| Compound | System | Theory | Remark | log10 of the forward rate constant from the adsorbed state (s⁻¹) at 250 °C |
|---|---|---|---|---|
| OH-terminated amorphous SiO2 (4.1 OH nm⁻²) | reaction O-[C5H13O2Si]* + Hf(OtBu)4 → O-Hf(OtBu)3* + [C5H13O2Si]OtBu (Hf(OtBu)4 = tetrakis(tert-butoxo)hafnium) at a full inhibitor layer of trimethoxy(propyl)silane (bound by Si(nPr)(OMe)3 + H* → SiC5H13O2* + CH4O; 2.8 per nm²), less one molecule per cell,, surface cell area 1.45 nm², p = 10 Pa | transition-state theory on HSE06-D3(BJ)//r²SCAN+rVV10 | not checked against measurements; an unconfirmed saddle; crowded by its periodic images; one patch of a glass that a learned potential made; the slab has a lower form; with estimated vibrations | -17.9 |